First-principles data

Cs₂AgYCl₆ (cesium silver yttrium chloride) (No. 225); PBE (remark: without LO-TO splitting); maximum zone-center phonon frequency (no LO-TO splitting): 275 cm-1
MoTaS₃Se (No. 156), +2% uniaxial deformation along [11̄00]; rev-vdW-DF2; DOS within ~0.2 eV of EF: 0.427 states/eV per atom; E(ε) − E(0): 3.897 meV per atom; σ_uniaxial (tensile > 0): 3.349 GPa